Calculated properties

Ba2CdB2O6 (C2/m), +1% uniaxial strain along [010] by r²SCAN (remark: without LO-TO splitting) -> highest phonon wavenumber at q = 0 (without LO–TO splitting) 1227 cm-1
ordered Sn₀.₁₂₅Ge₀.₆₂₅Si₀.₂₅ (Cmm2), under biaxial strain of +4.5% in the (001) plane by r²SCAN (remark: without LO-TO splitting) -> highest phonon wavenumber at q = 0 (without LO–TO splitting) 361 cm-1
In₂CS (P-4m2) by PBEsol (remark: without LO-TO splitting) -> highest phonon wavenumber at q = 0 (without LO–TO splitting) 564 cm-1
NaScPb₂O₆ (R3), under biaxial strain of +1% in the (10-10) plane by r²SCAN (remark: without LO-TO splitting) -> highest phonon wavenumber at q = 0 (without LO–TO splitting) 580 cm-1
Fr2MoOCl5 (I4mm) by r²SCAN (remark: without LO-TO splitting) -> highest phonon wavenumber at q = 0 (without LO–TO splitting) 972 cm-1
K2Sn2PSb (P3m1) by HSE06 (remark: without LO-TO splitting) -> highest phonon wavenumber at q = 0 (without LO–TO splitting) 278 cm-1
In3GaP4 (P3m1) by r²SCAN (remark: without LO-TO splitting) -> highest phonon wavenumber at q = 0 (without LO–TO splitting) 362 cm-1
Zr2InN (P63/mmc), -0.75% biaxial strain in the (0001) plane by r²SCAN (remark: without LO-TO splitting) -> highest phonon wavenumber at q = 0 (without LO–TO splitting) 515 cm-1